Computed values

V4MnRh5 in P4/mmm by r²SCAN → states at the Fermi level 0.81 per eV per atom